Computed values

compound, space group, case, functional, remark, enthalpy of formation [eV per atom], experimental value
titanium iridium silicide Ti3IrSi4, "Pm, #6", -, DFT (PBEsol), -, -0.71, -
silver gallium sulfide AgGaS2, "P3m1, #156", -, r²SCAN+D3(BJ), -, -0.23, "AgGaS2 (I-42d): formation enthalpy -302.8 kJ/mol (298 K, EMF)"
ordered Ta0.5Nb0.5P, "P-6, #174", -, DFT (PBEsol), -, -0.47, -
lead scandium zirconium oxide PbSc2ZrO6, "R32, #155", -, DFT (PBE), -, -2.82, -
Hg2PbSeTe2, "Imm2, #44", -, DFT (PBEsol), -, -0.14, -
GaInNAs, "R3m, #160", -, DFT (r2SCAN), -, -0.21, -
SnSeTe, -, two-dimensional structure, PET-MAD-S 1.6 (machine-learned potential), -, 0.03, -
molybdenum zirconium nitride MoZr2N3, "P-3m1, #164", -, DFT (PBE), -, -1.20, -
magnesium tin oxide MgSn3O4, "Cm, #8", -, MACE-MPA-0 (machine-learned potential), doubtful: it includes the strain energy of another functional's geometry, -1.53, -
FeCo2Pd4, R-3m, -, PET-OMat-S (machine-learned potential), -, 0.04, -
ordered Ba0.5Sr0.5ZrO3, "Amm2, #38", -, vdW-DF2, doubtful: it includes the strain energy of another functional's geometry, -3.69, -
ScSbTe3, -, two-dimensional structure, DFT (PBE), -, -0.65, -
Ti2WPtSi4, Pm, -, DFT-LDA, doubtful: it includes the strain energy of another functional's geometry, -0.47, -
Pb2ScAsO6, "Imm2, #44", -, DFT (PBE), -, -1.72, -
Sr3O2Se, P-3m1, -, DFT (r2SCAN), -, -2.65, -
Ta3VO10, Cm, -, RPBE, doubtful: it includes the strain energy of another functional's geometry, -2.39, -